Simulation summary

Q: What does rev-vdW-DF2 give for the reaction WO2Cl2* + Si(CH3)3* → WO2Cl* + SiCl(CH3)3* on W(110) (remark: an earlier saddle may be higher)?
A: The W–Cl distance in the transition state, breaking bond is 3.29 angstrom, the Cl-Si separation at the saddle point for the nascent bond is 2.53 angstrom, the magnitude of the imaginary frequency at the transition state in the rigid-slab approximation is 172 cm^-1, the net Bader charge of the adsorbate at the transition state is -1.40 e and the ZPVE correction to the forward barrier height is 0.02 eV.